| Formula | Symmetry | Case | Method | Remark | Ionization potential [eV] |
|---|---|---|---|---|---|
| NpO2F2 | R-3m | sheet, 3 layers | HSE06+D3(BJ) | - | 9.63 |
| Ga4AlP4Sb(0 1 0) slab | No. 8 | 3.9 Å thick film | GGA-PBEsol | - | 5.45 |
| InGaP2(11-20) slab | No. 156 | 6.0 Å thick film | vdW-DF-cx | - | 5.42 |
| YTaN2O(1 0 0) slab | No. 62 | 11.4 Å thick film | HISS+SOC | - | 6.51 |
| Hf2PtSe4Te2 | - | sheet | LDA | doubtful | 4.98 |
| ZnP2(1 0 0) slab | No. 33 | 4.6 Å thick film | r²SCAN | - | 5.21 |
| BaCaTe4(1 0 0) slab | No. 125 | 10.3 Å thick film | r²SCAN | - | 4.86 |
| layered perovskite Sr2RuO4 | I4/mmm | (100) surface, 9.6 Å film | HISS+SOC | - | 3.98 |
| HfGeO4(1 0 0) slab | No. 141 | 10.0 Å thick film | HSE06 | - | 8.36 |
| Ga4N3P | - | thin film exposing the (11-20) face, approximately 8 Å thick, indexed in the ordered unit cell, with Sb on the outermost P sites | HSE06 | - | 5.06 |
| CuZnAs(1 1 0) slab | No. 216 | 4.1 Å thick film | HSE06 | doubtful: this k-mesh is coarse for a metal | 4.10 |
| Sr2Ta2O7(1 1 0) slab | No. 12 | 16.7 Å thick film | HSE06 | - | 7.08 |